When rhombohedral Cs₂TlGaCl₃F₃ (space group R3m) is calculated with r²SCAN (remark: doubtful: it includes the strain energy of another functional's geometry), the energy of mixing from Cs2Tl2Cl3F3 and Cs2Ga2Cl3F3 in the R3m structure is 168.4 meV/atom.